Calculated properties

hexagonal YMgGa [P-62m, no. 189], r2SCAN structure | PBEsol + Boltzmann transport with a constant mean free path (remark: the same calculation in r2SCAN missed its lab check; the mean Hall coefficient's sign depends on the scattering that is assumed; so anisotropic that a polycrystal's value can lie far from the mean) | low-field ordinary Hall constant at 295 K for a field applied along the a direction (positive if hole-like) -74.6 ×10⁻¹⁰ m³/C | weak-field ordinary Hall constant at 295 K for a c-axis field (positive if hole-like) 29.1 ×10⁻¹⁰ m³/C | directional mean of the ordinary Hall coefficient for ωcτ ≪ 1 at 295 K (RH < 0 for electrons) -40.0 ×10⁻¹⁰ m³/C
orthorhombic Ni5Al3 [Cmmm, no. 65], r2SCAN structure, axes c < a < b | HSE06 + Boltzmann transport with a constant mean free path (remark: the same calculation in r2SCAN missed its lab check) | low-field ordinary Hall constant at 295 K for a field applied along the a direction (positive if hole-like) -1.79 ×10⁻¹⁰ m³/C | ordinary low-field Hall coefficient RH for B ∥ b at 295 K (negative for electrons) -3.50 ×10⁻¹⁰ m³/C | weak-field ordinary Hall constant at 295 K for a c-axis field (positive if hole-like) -1.92 ×10⁻¹⁰ m³/C | directional mean of the ordinary Hall coefficient for ωcτ ≪ 1 at 295 K (RH < 0 for electrons) -2.40 ×10⁻¹⁰ m³/C
rhombohedral Pt2Te3 [R-3m, no. 166], r2SCAN structure | r2SCAN+SOC + Boltzmann transport with a constant mean free path (remark: the same calculation in r2SCAN missed its lab check; without dispersion, so weakly bound layers or chains may lie too far apart; so anisotropic that a polycrystal's value can lie far from the mean) | low-field ordinary Hall constant at 295 K for a field applied along the a direction (positive if hole-like) 7.13 ×10⁻¹⁰ m³/C | weak-field ordinary Hall constant at 295 K for a c-axis field (positive if hole-like) 7.64 ×10⁻¹⁰ m³/C | directional mean of the ordinary Hall coefficient for ωcτ ≪ 1 at 295 K (RH < 0 for electrons) 7.30 ×10⁻¹⁰ m³/C
tetragonal AgO [P4_2/mmc, no. 131], r2SCAN structure | HSE06 + Boltzmann transport with a constant relaxation time (remark: the same calculation in r2SCAN missed its lab check on Hall coefficients for a constant mean free path) | low-field ordinary Hall constant at 295 K for a field applied along the a direction (positive if hole-like) -4.12 ×10⁻¹⁰ m³/C | weak-field ordinary Hall constant at 295 K for a c-axis field (positive if hole-like) 2.05 ×10⁻¹⁰ m³/C | directional mean of the ordinary Hall coefficient for ωcτ ≪ 1 at 295 K (RH < 0 for electrons) -2.06 ×10⁻¹⁰ m³/C